Simulation summary

Ga5InP6 (space group P3m1, trigonal)
functional: PBEsol
mean electron effective mass: 0.16 electron masses

WMoS2Te2 (space group Cm), +0.75% biaxial strain in the (100) plane
functional: r2SCAN+D3(BJ)
lattice constant a: 13.93 Å
lattice constant b: 3.386 Å
lattice constant c: 5.820 Å
density: 7.399 g/cm³
mean distance to the nearest neighbour: 2.505 Å
shortest distance from W to its first shell of neighbours: 2.389 Å

Cu2AlGaO4 (space group P-3m1, trigonal)
functional: LDA
remark: doubtful
hole mass (harmonic mean over directions): 2.088 m_e

WTeMo2O12 (space group Cm, monoclinic), biaxially strained by -1.5% in the (001) plane, cell otherwise fixed
functional: PBEsol
remark: doubtful
hole mass (harmonic mean over directions): 1.540 m_e
energy relative to the unstrained cell: 9.676 meV/atom

Sc2Se2Te, ultrathin sheet
functional: PBE
remark: doubtful: it includes the strain energy of another functional's geometry
formation energy: -1.49 eV per atom

InGaAlP3 (space group P3m1, trigonal), -2.25% strain applied along the [1-100] axis
functional: PET-OMAD-S (machine-learned potential)
lowest optical phonon at the zone centre (negative if imaginary): 52.29 cm⁻¹

body-centered tetragonal ZnO, pressurized to 6 GPa
functional: HSE06@PBE
calculated smallest direct gap: 2.711 eV
expt.: ZnO (wurtzite, P63mc) at ambient pressure: band gap = 3.37 eV

HfTi3Si2Ge2 (space group Pm, monoclinic)
functional: PET-OMAD-S (machine-learned potential)
formation energy: -0.77 eV per atom